Computed values

Calculations on the recoil ejection of HfF5 from the surface of rearranged form of amorphous HfO2 with F, then modified (O replaced by 2 F: 5.0 per nm²) (kick along the outward normal to the group HfF5 as a whole with ligands that it shared with its neighbours, which has 2 Hf-F and 4 F-Hf bonds to the surface and whose Hf lies 1.82 Å below the highest atom, 1.19 nm² cell at 0 K, one trajectory after a recoil of 7.741 eV, the departing fragment being the kicked atoms with any ligands that hung on them, less any that have broken away) with r2SCAN molecular dynamics (remark: may be off, as the trajectory didn't conserve energy well; a learned potential made the glass) yield a kinetic energy of the departing fragment along the surface normal at t = 401.03 fs of 0.43 eV, a kinetic energy of the departing fragment along the surface normal at t = 458.03 fs of 0.44 eV and a kinetic energy of the departing fragment along the surface normal at t = 542.03 fs of 0.46 eV.
With transition-state theory on rev-vdW-DF2//r2SCAN+rVV10, we obtain for the reaction WF6 → WF5* + F* (dissociative adsorption) on clean TiN(100) (1.16 nm² simulation cell) (remark: r2SCAN+rVV10 missed its lab check on barriers; its electronic state is in doubt; the path was followed in a higher electronic state) a lg(k/s⁻¹), adsorbed state → TS, at 100 °C of 5.3, a lg(k/s⁻¹), adsorbed state → TS, at 200 °C of 6.9, a lg(k/s⁻¹), adsorbed state → TS, at 300 °C of 8.0 and a lg(k/s⁻¹), adsorbed state → TS, at 400 °C of 8.7.
Calculations on a pair made of Al-site Y and N-site C in wurtzite aluminium nitride (P6_3mc) (defect charge of +3) with r²SCAN yield a q_Bader(Al) for one atom 3.8 Å from the defect center of 2.40 e, a q_Bader(N) for one atom 4.7 Å from the defect center of -2.44 e and a q_Bader(Al) for one atom 5.2 Å from the defect center of 2.38 e.
Calculations on the removal of one surface atom as Ru(g) on Ru(10-10) slab, initially bare, with N surface coverage of 6.5 atoms per square nanometre (in-plane supercell area: 0.92 nm2) with rev-vdW-DF2//r2SCAN+rVV10 (remark: not checked against measurements; an upper bound; its electronic state is in doubt; r2SCAN+rVV10's magnetism here may be an artefact) yield an energy cost of removal at the easiest site found, with any ligands abstracted from the surface of 8.25 eV.
With r²SCAN, we obtain for an O vacancy holding one H (charge 0; as H on metal; the missing O was bonded to 1 In and 2 Ga; nearest metals Ga at 1.7 Å, Ga at 1.7 Å, Zn at 2.9 Å, In at 3.4 Å and Zn at 3.5 Å) in amorphous InGaZnO4 (cooled at 270 K/ps) (remark: not checked against measurements; a learned potential made the glass; this form is never the stable one in HSE06) an RMS field spread σB of the whole In, Ga and H EPR hyperfine pattern about its center of gravity of 382.4 mT, an overall ESR hyperfine broadening from In, Ga and H nuclei (standard deviation σ, single dominant nucleus excluded) of 11.6 mT and a spin participation ratio (as a fraction of a cell of about 170 atoms) of 0.045.
With r²SCAN, we obtain for Pb on Zn's site in zinc-blende ZnSe (F-43m) (net spin 1 μB at charge +1 and 0 μB at charge 0) (remark: such values missed their lab check) a relaxation energy in charge state +1, from the equilibrium geometry of charge state 0 of 0.26 eV, a mean number of phonons emitted (Huang–Rhys factor) on relaxing in charge state +1 from the charge 0 geometry of 12, a ħΩ (charge +1, +1/0 configuration coordinate) of 19 meV, a relaxation energy in charge state 0, from the equilibrium geometry of charge state +1 of 0.29 eV, a mean number of phonons emitted (Huang–Rhys factor) on relaxing in charge state 0 from the charge +1 geometry of 13 and a ħΩ (charge 0, +1/0 configuration coordinate) of 20 meV.
Calculations on the reaction O-SnI3* + H2O → O-SnI2(OH)* + HI (co-reactant's ligand exchange; following O-H* + SnI4 → O-SnI3* + HI; the grafted Sn is bonded to one O and one OH of the surface) on hydroxylated rutile SnO2(110), with 4.7 terminal OH and 4.7 bridging OH per nm² (computational cell spanning 1.29 nm^2) with r2SCAN+rVV10 (remark: sensitive to the slab's thickness; the saddle may be that of another motion) yield a surface-normal dipole of the simulation cell at the TS minus that of the surface before reaction (positive outwards) of 0.04 e Å.
Calculations on an ordered monolayer of the thiol C6H6S (R-SH → RS* + H*, R = phenyl, H* on a surface anion) on uncoated hexagonal La2O3 (0001) (molecules packed at 4.99 per nm², 2 to a cell) with BEEF-vdW on rev-vdW-DF2 geometries (remark: this kind of calculation missed its lab check; such changes were mostly too negative; includes a rearrangement of the surface) yield a Φ_coated − Φ_uncoated (step in E_vac at zero band bending) of 0.20 eV.
Calculations on C on As's site next to a vacancy of As in zinc-blende GaAs (F-43m) (charge +2, Cs symmetry) with HSE06 at r2SCAN's lattice yield a mean C–Ga distance over 3 neighbors of the defect C atom in a 64-site cell with one k-point of 2.020 Å.
With ωB97M-V//r2SCAN+rVV10, we obtain for SiHMe3 adsorbed on bare β-Si3N4(0001) (coverage 0.67 per nm², intact) (remark: not checked against measurements; the surface is metastable, as it has a lower form; at best metastable, as a reacted form is lower in r2SCAN+rVV10) an adsorption energy (negative if bound) of -1.50 eV.
Calculations on a pair made of a substitutional C atom and a substitutional C atom in diamond-cubic germanium (total magnetization (μB): 1 for q = -1, 0 for q = -2) with DD-r2SCAN (remark: the spin is unsure; the pair isn't bound at some charges) yield a (2−/1−) double acceptor level above the valence band of 0.63 eV and a (2−/1−) double acceptor level below the conduction band of 0.08 eV.
Calculations on an interstitial O atom close to the interface between SiO2 and 4H-SiC(11-20) (depth 7.4 Å on the 4H-SiC side of interface 2, 1-C/1-Si bonded at q = 0, 4-fold Si bonded at q = -2) with HSE (remark: one site in one model) yield an integrated spin density in charge state 0 of 0.00 μB, a minimum bond length at the O atom (O–C bond), charge state 0 of 1.395 Å and an IAO partial charge on O (charge state 0) of -0.65 e.